Computed values

compound  space group  system  functional  remark  m<sub>e</sub>* [m0]
Ag2HfS2Se  C2/m  -1% uniaxial strain along [010]  PBEsol  doubtful  0.40